Simulation summary

MS2 run on Zr2HfYN (P4/mmm), in the unit cell of ScHfZr2N finished: density of states within about 0.2 eV of the Fermi energy = 0.939 states/eV per atom
r²SCAN+rVV10 run on Ni3RuY4 (P4/mmm) finished: density of states within about 0.2 eV of the Fermi energy = 0.517 states/eV per atom